Calculated properties

PBE0-D3(BJ)/SMD//B3LYP-D4 gives Si–O bond cleavage in Si(OSiH3)(OH)2-OSiH3 (a cluster model of SiO2) by HF2⁻ in aqueous solution (explicit solvation by 4 further H2O, 1 mol dm⁻³ etchant, associative mechanism as an alternative to the lowest route found) (remark: this method missed its lab check) a Δ‡G at 25 °C (greatest increase from the reactants or any preceding local minimum) of 61.4 kJ mol⁻¹.
LC-ωPBE-D3(BJ)/SMD//B3LYP-D4 predicts that the cleavage of the Si–N bond of the silicon nitride cluster model SiF3-NHSiH3 by HF in aqueous solution (explicit solvation by 4 further H2O, 1 mol dm⁻³ etchant, associative mechanism as an alternative to the lowest route found) (remark: this method missed its lab check; ωB97M-V's Si-N barriers are far below those from measured etch rates) has a Δ‡G at 25 °C (greatest increase from the reactants or any preceding local minimum) of 49.0 kJ mol⁻¹.
ωB97M-V/SMD//B3LYP-D4 predicts that the breaking of the silicon-silicon bond in Si(SiH3)F2-SiH3 (a molecular model of silicon) by the OH⁻ ion in water (explicit solvation by 2 further H2O, 1 mol dm⁻³ etchant, by an associative mechanism) (remark: this method missed its lab check) has a Δ‡G at 25 °C (greatest increase from the reactants or any preceding local minimum) of 40.2 kJ mol⁻¹ and a log10 of the per-bond transition state theory rate in s⁻¹ at 25 °C in 1 M etchant of 5.7.
ωB97M-V/SMD//B3LYP-D4 gives the In-O bond-breaking reaction in wet etching of In silicate (cluster model [In(OH)3-OSi(OH)3]⁻) by aqueous HCl (1 M pre-complexed etchant, +3 explicit H2O, new metal-ligand bond forms first) (remark: this method missed its lab check; the metal has fewer neighbors than in many solids, so may react far more easily than its film; the metal may hold too few waters; ωB97M-V's barriers on metals are below measured ones; forms with a further bridge, which can be much lower, were left out) a Δ‡G at 25 °C (greatest increase from the reactants or any preceding local minimum) of 25.8 kJ mol⁻¹ and a log10 of the Eyring rate constant per bond (s⁻¹) at 25 °C and 1 M preassociated etchant of 8.3.
PBE0-D3(BJ)/SMD//B3LYP-D4 gives H3O⁺-mediated Mo–O bond hydrolysis in MoO2(OH)–OMoO2OH (MoO3 cluster model) in aqueous solution (microsolvated by 6 additional H2O, c(etchant) = 1 mol/L, bond hydrolysis) (remark: this method missed its lab check; the metal has fewer neighbors than in many solids, so may react far more easily than its film; the metal may hold too few waters; ωB97M-V's barriers on metals are below measured ones; forms with a further bridge, which can be much lower, were left out) a Δ‡G at 25 °C (greatest increase from the reactants or any preceding local minimum) of 52.0 kJ mol⁻¹ and a log10 of the per-bond transition state theory rate in s⁻¹ at 25 °C in 1 M etchant of 3.7.
DLPNO-CCSD(T)/CBS//B3LYP-D4 plus ωB97M-V/SMD solvation gives OH⁻ etching of the B–N bond of B(NH2)2–NHB(NH2)2 in water, a cluster representation of boron nitride (explicit solvation by 3 further H2O, 1 mol dm⁻³ etchant, by an associative mechanism) (remark: this method missed its lab check) a Δ‡G at 25 °C (greatest increase from the reactants or any preceding local minimum) of 101.3 kJ mol⁻¹ and a log10 of the per-bond transition state theory rate in s⁻¹ at 25 °C in 1 M etchant of -5.0.
r2SCAN-D4/SMD//B3LYP-D4 gives the Si–Cl bond-breaking reaction of SiH3-Cl with HF in water (explicit solvation by 3 further H2O, 1 mol dm⁻³ etchant, by an associative mechanism) (remark: this method missed its lab check) a Δ‡G at 25 °C (greatest increase from the reactants or any preceding local minimum) of 22.6 kJ mol⁻¹ and a log10 of the per-bond transition state theory rate in s⁻¹ at 25 °C in 1 M etchant of 8.8.
LC-ωPBE-D3(BJ)/SMD//B3LYP-D4 gives aqueous H2O2 oxidation of Si–H in Si(SiH3)2(OH)-H with NH3 present, a cluster model of Si (3 extra explicit water molecules, etchant 1 M with components pre-complexed, non-lowest alternative, concerted one-step oxidation) (remark: this method missed its lab check) a Δ‡G at 25 °C (greatest increase from the reactants or any preceding local minimum) of 122.4 kJ mol⁻¹.
PBE0-D3(BJ)/SMD//B3LYP-D4 predicts that aqueous-phase Si–C bond cleavage by H2O in a Si(OSiH3)2(OH)-CH3 cluster model of low-k organosilicate glass (3 further explicit waters, in pure water, an alternative to the lowest path found, dissociative path) (remark: this method missed its lab check; rough, as a constrained structure stands in for a saddle) has a Δ‡G at 25 °C (greatest increase from the reactants or any preceding local minimum) of 200.1 kJ mol⁻¹.
PBE0-D3(BJ)/SMD//B3LYP-D4 gives the oxidation of the Si–Ge bond in SiGe (modeled as a SiH(GeH3)(OH)-GeH3 cluster) by H2O2 together with F⁻ in aqueous solution (3 more explicit waters, c(etchant) = 1 mol/L, etchant preassembled, oxidation in multiple steps) (remark: this method missed its lab check; ωB97M-V's barriers for Ge and SiGe are far above those from measured etch rates) a Δ‡G at 25 °C (greatest increase from the reactants or any preceding local minimum) of 59.1 kJ mol⁻¹ and a log10 of the Eyring rate constant per bond (s⁻¹) at 25 °C and 1 M preassociated etchant of 2.4.